Computed values

Calculations on MgHg$_2$Cd$_2$S$_5$ (Imm2) with r2SCAN+SOC yield a mean atomic volume of 24.9 Å³/atom.
With HSE06, we obtain for MnIrBr6 (R-3) (remark: doubtful) a formation energy of -0.63 eV atom⁻¹.
Calculations on HfZr$_2$GeO$_8$ (Cmm2) with PBEsol yield a formation energy of -2.98 eV atom⁻¹.
Calculations on hexagonal perovskite barium nickelate with HSE06 yield a theoretical lowest direct band-gap energy E$_{dir}$ of 3.261 eV.
Calculations on Y$_2$CrN$_3$ (C2/m) with PBEsol yield a ⟨d$_{NN}$⟩ (Y site, 6-fold coordination) of 2.355 Å.
Calculations on Ru2Ga3 (I4/mmm) with SevenNet-l3i5 (machine-learned potential) yield a G$_{VRH}$ of 23.68 GPa, a modulus of elasticity (Hill average) of 67.73 GPa, a c$_{11}$ of 176.4 GPa, a c$_{12}$ of 160.7 GPa, a c$_{13}$ of 133.4 GPa and a c$_{33}$ of 255.4 GPa.
Calculations on Nb3WO6 (R3) with r2SCAN yield a lattice parameter along the a axis of 4.856 Å, a lattice parameter c of 16.58 Å, a D$_{calc}$ of 8.216 g/cm3, an avg. NN distance r$_{NN}$ of 2.095 Å and an average distance from Nb to its 6 nearest neighbors of 2.134 Å.
Calculations on Nb3CrC4 (Pm-3m) with SCAN+rVV10 yield a formation energy of -0.45 eV atom⁻¹.
With SevenNet-0+D3(BJ) (machine-learned potential), we obtain for Rb$_2$LiTlI$_4$ (P2/m) a formation energy of -1.45 eV atom⁻¹.
With DD-PBE0, we obtain for FrScTe$_2$ (P6$_3$/mmc) a theoretical electronic band gap of 1.66 eV.
With revPBE0, we obtain for LaAgO$_3$ (Ama2) (cell parameters taken from LaCuO$_3$) a theoretical electronic band gap of 3.68 eV.
With HSE06, we obtain for Be$_4$Si$_3$CN$_8$ (C2) a theoretical lowest direct band-gap energy E$_{dir}$ of 4.906 eV.